Simulation summary

Q: What does r²SCAN+rVV10 give for the reaction O-H* + SiMe3(NMe2) → O-SiMe3* + HNMe2 (first ligand exchange) on α-quartz SiO2(0001) with 9.7 geminal silanols per nm² (1.44 nm² surface cell) (remark: not checked against measurements)?
A: The pre-reaction adsorption energy, negative when bound is -0.79 eV, the reaction energy after desorption of the gaseous product, relative to the separated reactants is -0.85 eV, the energy of reaction from isolated reactants to adsorbed products, before any product desorbs is -1.20 eV and the energy of desorption of the gaseous product is 0.35 eV.

Q: What does HSE06-D3(BJ)//r²SCAN+rVV10 give for the reaction SiHCl3(g) → SiCl3* + H* (dissociative adsorption) at two bonded surface atoms (bare Si and bare Si) on otherwise H-covered Si(110) (1.25 nm² cell) (remark: not checked against measurements)?
A: The pre-reaction adsorption energy, negative when bound is -0.56 eV and the reaction energy relative to the separated reactants is -2.43 eV.